According to PBE+D3(BJ), VReS3Te (P3m1, No. 156) has an electronic density of states near the Fermi level (within about 0.2 eV) of 0.706 states/eV per atom, a degree of spin polarisation around EF of -28.24 % and a max. atomic spin moment ms of 0.601 μ_B. According to DFT (r2SCAN), NiPtGeSi (Pmn21, No. 31) has an electronic density of states near the Fermi level (within about 0.2 eV) of 0.280 states/eV per atom. According to DFT (LDA), a 2D form of MoReS4 has an electronic density of states near the Fermi level (within about 0.2 eV) of 0.547 states/eV per atom. According to AM05, AgTe3 (R3m, No. 160) has an electronic density of states near the Fermi level (within about 0.2 eV) of 0.572 states/eV per atom and a ⟨vF⟩ of 6.398 10⁵ m/s.